crystal  system  functional  remark  surface reaction energy ΔE, each adsorbate in its own cell [eV]
reaction Ru(CH2CHCHCH2)(PhEt)* → Ru(cyclo[C(CHCH3)CHCHCHCHCH])(CH2CHCHCH2)* + H* on Ru(0001)  PhEt: ethylbenzene  rev-vdW-DF2  this method puts whole depositions too far uphill; a bond is so stretched that an adsorbate may be little more than its pieces; an adsorbate's ring lies on the surface, and has nearly left its metal  -1.08
reaction AlH(dmap)* → AlH* + dmap* on Al/Cu-terminated θ-CuAl2(101)  dmap: 1-dimethylamino-2-propoxide  rev-vdW-DF2  this method puts whole depositions too far uphill  0.55